DFT-PBEsol gives Be2PdO4 in Cmmm, no. 65 a calculated E_g (direct) of 1.697 eV.